Simulation summary

Zr2FeAl3 (space group R-3m), spins parallel by r²SCAN => atomic volume 16.9 Å^3/atom
trigonal In₃AlGa₂P₃Sb₃ (space group P31c, #159) by GGA-PBEsol => maximum zone-centre vibrational frequency of the computational cell 405.2 cm⁻¹, energy relative to the P31m ordering with 67% unlike pairs 0.010 meV/atom